Calculated properties

According to r2SCAN-D4//ωB97X-D3(BJ), an intermediate of the gas-phase ligand exchange Ir(acac)(CO)2 + Al(CH3)2Cl → IrCl(CO)2 + Al(acac)(CH3)2 (singlet, with both the old and the new bonds; acac: acetylacetonate) (remark: not checked against measurements) has a relative enthalpy at 298 K (vs. separated reactants) of -78.9 kJ/mol. According to transition-state theory on PBEsol with r2SCAN+rVV10's prefactor, Ta/W(110), single adatom at a close-packed step (remark: the same calculation in r2SCAN+rVV10 missed its lab check on barriers) has a hopping rate per path for step descent at 25 °C of 1.3e-23 s⁻¹, a hopping rate per path for step descent at 100 °C of 1.6e-16 s⁻¹, a hopping rate per path for step descent at 250 °C of 2e-08 s⁻¹ and a hopping rate per path for step descent at 400 °C of 0.00062 s⁻¹. At the r2SCAN+rVV10 level, SrSnO3 in its perovskite form (biaxially strained (001) film, ε = -2%, space group P21/m) (remark: not checked against measurements) shows a normalised weight w_O at the valence band edge of 0.94, a proportion of the conduction band edge derived from tin states of 0.48, a proportion of the conduction band edge derived from oxygen states of 0.47 and a proportion of the conduction band edge derived from strontium states of 0.05. According to RPBE//r2SCAN+rVV10, the reaction SiCl3* + H* → SiCl2* + HCl(g) (elimination from an adsorbed fragment; the group's Cl leaves with the other site's H, and its Si atom bonds to that site) at the two atoms of one dimer (Si-SiCl3 and Si-H) on H/Si(001)-(2×1), H-covered everywhere but the reaction site (2.36 nm² slab cell) (remark: not checked against measurements) has an Ea of 2.68 eV and a reverse barrier from the adsorbed products of 0.74 eV. At the DD-r2SCAN level, the point defect Li_{Zn} in GaInO4Zn (space group P2/m, no. 10) (ordered cations, spin moment of 2 μB in the +1 charge state and 1 μB in the 0 charge state) shows a trap level Et − Ev (+/0) of 0.85 eV and a trap depth Ec − Et (+/0) of 3.24 eV. According to CCSD(T)//ωB97X-D3(BJ), cleavage of the Cu(PH3)–Cl bond in gas-phase CuCl(PH3) (remark: not checked against measurements) has a bond strength (BDE, 0 K) of 5.11 eV. According to rev-vdW-DF2, the reaction Mo(CH3NCH2)(N(CH3)2)* → Mo(N(CH3)2)* + CH3NCH2* on Mo(111) has a d(Mo–N) at the transition state for the bond being cleaved of 2.76 angstrom, an absolute value of the transition-state imaginary frequency, frozen slab of 111 cm^-1, a net QTAIM charge on the adsorbate in the transition state of -0.89 e and a ZPE correction to Ea,fwd of 0.01 eV. According to HSE06 on r2SCAN geometries, a Zn atom (bonded to 4 O; 3.37 Å from the defect) at an O vacancy holding two H (charge 0; as two H on metals; the missing O was bonded to 4 Zn; nearest metals Zn at 1.9 Å, Zn at 2.0 Å, Zn at 2.1 Å, Zn at 2.1 Å and Zn at 3.7 Å) in amorphous In-Ga-Zn-O (In:Ga:Zn = 1:1:4) (remark: such values missed their lab check; a learned potential made the glass; includes a lasting rearrangement of the glass) has a QCC C_Q for Zn-67 of -18.8 MHz.